Computed values

cubic Mg2LuAg [F-43m] by r2SCAN -> heat of formation -0.1 eV/atom
tetragonal PtGaSi [P4/nmm] by SevenNet-0 (machine-learned potential) (remark: doubtful: it relaxed to a cell whose proportions differ from the given one's by over 8%) -> heat of formation -0.6 eV/atom
tetragonal Mo2Ge [I4/mmm] by PET-MAD-S 1.6 (machine-learned potential) -> heat of formation 0.0 eV/atom
H2Cl3 [Fdd2] by HSE06+D3(BJ) (remark: doubtful: it relaxed to a cell whose proportions differ from the given one's by over 8%) -> heat of formation 0.1 eV/atom
CaNiAg4 [P-6m2] by r²SCAN+rVV10 -> heat of formation 0.0 eV/atom
corundum-type In2S3 by PBEsol -> heat of formation -0.6 eV/atom; vs experiment: In2S3 (I41/amd): formation enthalpy -355.8 kJ/mol (298 K)
Ag4Si [I-42m] by PET-OMat-S (machine-learned potential) -> heat of formation 0.1 eV/atom
monoclinic HgBr3 [C2] by r2SCAN (remark: doubtful: it relaxed to a cell whose proportions differ from the given one's by over 8%) -> heat of formation -0.5 eV/atom